DFT results

Calculations on BaLa(BO3)2 (C2/c) with r2SCAN meta-GGA yield a nearest-neighbour bond length d(B–O) of 1.36 Å, a nearest-neighbour bond length d(La–O) of 2.42 Å and a nearest-neighbour bond length d(Ba–O) of 2.72 Å.
With r²SCAN+rVV10, we obtain for Li2Al2Te3Se (C2) a nearest-neighbour bond length d(Al–Se) of 2.41 Å, a nearest-neighbour bond length d(Li–Se) of 2.56 Å and a nearest-neighbour bond length d(Al–Te) of 2.61 Å.
With r2SCAN meta-GGA, we obtain for monoclinic Ni2RhIr (#8) a nearest-neighbour bond length d(Ni–Ir) of 2.55 Å and a nearest-neighbour bond length d(Ni–Rh) of 2.55 Å.
Calculations on Y2WCrSi2C (Cm) with r2SCAN meta-GGA yield a nearest-neighbour bond length d(Cr–C) of 1.90 Å, a nearest-neighbour bond length d(W–C) of 2.01 Å, a nearest-neighbour bond length d(Cr–Si) of 2.46 Å, a Si–Si nearest-neighbor distance of 2.49 Å and a nearest-neighbour bond length d(Y–C) of 2.57 Å.
Calculations on AgSn3Te4 (P2/c) with r²SCAN+rVV10 yield a nearest-neighbour bond length d(Ag–Te) of 3.01 Å and a nearest-neighbour bond length d(Sn–Te) of 3.07 Å.
Calculations on tetragonal Sc4RuPt3 (#123) with r2SCAN meta-GGA yield a nearest-neighbour bond length d(Sc–Ru) of 2.78 Å and a nearest-neighbour bond length d(Sc–Pt) of 2.82 Å.
Calculations on hexagonal KAmO2(CO3) (#194) with r2SCAN meta-GGA yield a nearest-neighbour bond length d(C–O) of 1.29 Å, a nearest-neighbour bond length d(Am–O) of 1.80 Å and a nearest-neighbour bond length d(K–O) of 2.97 Å.
Calculations on orthorhombic BaNiIn4 (#51) with r2SCAN meta-GGA yield a nearest-neighbour bond length d(Ni–In) of 2.53 Å and a nearest-neighbour bond length d(Ba–Ni) of 3.56 Å.
With r2SCAN meta-GGA, we obtain for tetragonal CeAg2Ge2 (#139) a Ge–Ge nearest-neighbor distance of 2.44 Å, a nearest-neighbour bond length d(Ag–Ge) of 2.65 Å and a nearest-neighbour bond length d(Ce–Ge) of 3.28 Å.
With r2SCAN meta-GGA, we obtain for tetragonal ScTi2TaC4 (#139) a nearest-neighbour bond length d(Ta–C) of 2.17 Å, a nearest-neighbour bond length d(Sc–C) of 2.21 Å and a nearest-neighbour bond length d(Ti–C) of 2.22 Å.
With r2SCAN meta-GGA, we obtain for YSc2Ag3 (P4/mmm) a nearest-neighbour bond length d(Sc–Ag) of 2.93 Å and a nearest-neighbour bond length d(Y–Ag) of 3.15 Å.
With r2SCAN meta-GGA, we obtain for monoclinic Mg2Ag4ZnGa2 (#12) a nearest-neighbour bond length d(Ag–Ga) of 2.74 Å, a nearest-neighbour bond length d(Ag–Zn) of 2.74 Å and a nearest-neighbour bond length d(Mg–Ag) of 2.81 Å.